Simulation summary

Task: estimate the r²SCAN result for tetragonal Bi2ZnPd9 [#123].
Answer: ΔH_f -0.29 eV/atom